Within AM05, Ca$_{2}$Au$_{4}$Ga$_{3}$Sn [P$\bar{4}$m2] is found to have an electronic DOS in a window of about ±0.4 eV centered on the Fermi energy of 0.402 states/eV per atom.
InGeTe$_{3}$ (010) [P2$_{1}$/m] (4.2 Å slab) was studied in HSE06, where its vacuum work function equals 5.46 eV.
Within LDA, Pb$_{Mg}$ in SrMg$_{2}$Rh$_{2}$ [I4/mmm] (1 out of 10) is found to have an electronic DOS in a window of about ±0.4 eV centered on the Fermi energy of 0.450 states/eV per atom.
Within BEEF-vdW, Nb$_{6}$Mn$_{7}$ (10$\bar{1}$1) [R$\bar{3}$m] (8.2 Å slab) is found to have a total magnetic moment per atom of 0.42 Bohr magnetons per atom.
K2SCl4Br2 [I4/m] was studied in HSE06, where its E$_{f}$ equals -0.92 eV/atom.
Within HISS, Rh$_{Ca}$ in orthorhombic CaZrO$_{3}$ (1 out of 8) (remark: doubtful) is found to have a calculated largest eigenvalue gap in the neighborhood of the Fermi level of 4.300 eV.
Ca2Cu3NiAs4 [P-4m2] was studied in r²SCAN, where its electronic DOS in a window of about ±0.4 eV centered on the Fermi energy equals 0.405 states/eV per atom.
Within PBEsol, a neutral Se vacancy (site 3 of 4) in K2B2Se7 [P-1] (44-atom cell, from the pure elements) is found to have a formation energy E$_{f}$ of 0.58 eV.